Ba2CaSnTe4 (P2/m) | r²SCAN+rVV10 | formation energy -1.6 eV per atom
NaCo(SO4)F·2H2O (P2_1/m, #11) | r²SCAN+U | mean-field ordering temperature 47 K | Weiss constant θ -47 K | magnon energy bandwidth 8.1 meV | maximum magnon velocity 4.5 km/s
Co4B3 (Pnma, #62) | DFT (r2SCAN) | magnetization M 0.5 μB per atom
Cu3NpBr8 (R-3m) | r²SCAN+rVV10 | magnitude of the Cu spin magnetic moment with spin-orbit coupling 0.23 μ_B | magnitude of the Np spin magnetic moment with spin-orbit coupling 2.85 μ_B | net spin moment with SOC 1.89 μB per formula unit